Computed values

La2Hf2O7 glass, reaction La-O + NH3 → La-NH2 + H-O of one molecule with one La-O bond, one La–O bond (2.43 Å, chosen for a low saddle-point energy), La under attack 5-fold coordinated by O, leaving O shared by 1 Hf and 2 La at 118° and 129° to the bond by r2SCAN+rVV10 (remark: a learned potential made the glass; other bonds change too) -> ΔZPE of the pre-reaction complex (vs. free molecule + bare glass) 0.12 eV
GeS2 glass, reaction S-S + CH3OH → S-OCH3 + H-S of one molecule with one S-S bond, one bond chosen as typical (2.05 Å), attacked S coordinated by 1 S and 1 Ge, leaving S by 1 S and 1 Ge, angle to the bond 101° by r2SCAN+rVV10 (remark: a learned potential made the glass) -> ΔZPE of the pre-reaction complex (vs. free molecule + bare glass) 0.06 eV, change in zero-point energy on reaction (from the free molecule and the empty glass) -0.03 eV
non-crystalline SiO2 with 1 mol of OH per 6 mol of Si (simulation cell Si36O75H6), reaction Si-O + H2S → Si-SH + H-O of one molecule with one Si-O bond, local geometry of one site selected for a low transition state: Si–O 1.63 Å, Si–O–Si 136°, 4 O nearest neighbours at the attacked Si, 2 Si at the leaving O by r2SCAN+rVV10 (remark: the glass is a bond-switching model) -> ΔZPE of the pre-reaction complex (vs. free molecule + bare glass) 0.08 eV, change in zero-point energy from the isolated gas molecule and empty glass to the transition state -0.01 eV, change in zero-point energy on reaction (from the free molecule and the empty glass) 0.14 eV
MgSiO3 glass, reaction Mg-O + NH3 → Mg-NH2 + H-O of one molecule with one Mg-O bond, one Mg–O bond (1.97 Å, chosen for a low saddle-point energy), Mg under attack 4-fold coordinated by O, leaving O shared by 1 Si and 2 Mg at 91° and 141° to the bond by r2SCAN+rVV10 (remark: a learned potential made the glass; other bonds change too) -> ΔZPE of the pre-reaction complex (vs. free molecule + bare glass) 0.14 eV
Si32C16O48H32 model of organosilicate glass (SiCOH) in which one bridge in four is CH2, reaction Si-O + CH3OH → Si-OCH3 + H-O of one molecule with one Si-O bond, at one Si–O–Si linkage of 131°, 1.64 Å breaking bond selected for a low-energy saddle point, target Si bonded to 3 O and 1 C, leaving O to 2 Si by r2SCAN+rVV10 (remark: the glass is a bond-switching model) -> ΔZPE of the pre-reaction complex (vs. free molecule + bare glass) 0.05 eV, change in zero-point energy on reaction (from the free molecule and the empty glass) 0.09 eV
a-Si:H (10% H, H12Si108 cell), reaction Si-Si + HCl → Si-Cl + H-Si of one molecule with one Si-Si bond, Si bonded to 4 Si is attacked and Si bonded to 4 Si leaves, its back bonds at 62°, 111° and 138° to the one 2.29 Å bond chosen for a low TS by r2SCAN+rVV10 (remark: a learned potential made the glass; some cells of the glass have a lower form) -> ΔZPE of the pre-reaction complex (vs. free molecule + bare glass) 0.03 eV
LaAlO3 glass, reaction La-O + H2 → La-H + H-O of one molecule with one La-O bond, one La–O bond (2.4 Å, chosen for a low saddle-point energy), La under attack 7-fold coordinated by O, leaving O shared by 1 Al and 2 La at 102° and 125° to the bond by r2SCAN+rVV10 (remark: a learned potential made the glass) -> ΔZPE of the pre-reaction complex (vs. free molecule + bare glass) 0.17 eV
amorphous As2Se3, reaction Se-Se + H2 → Se-H + H-Se of one molecule with one Se-Se bond, at one 2.37 Å bond picked for a low transition state, with the attacked Se bonded to 1 Se and 1 As, and the leaving Se to 1 Se and 1 As at an angle of 86° to the bond by r2SCAN+rVV10 (remark: a learned potential made the glass) -> ΔZPE of the pre-reaction complex (vs. free molecule + bare glass) 0.07 eV, change in zero-point energy on reaction (from the free molecule and the empty glass) 0.13 eV
amorphous ZrO2, reaction Zr-O + CH3OH → Zr-OCH3 + H-O of one molecule with one Zr-O bond, at one 2.18 Å bond picked for a low product, with the attacked Zr bonded to 6 O, and the leaving O to 4 Zr at angles of 100°, 103° and 106° to the bond by r2SCAN+rVV10 (remark: a learned potential made the glass; other bonds change too) -> ΔZPE of the pre-reaction complex (vs. free molecule + bare glass) 0.11 eV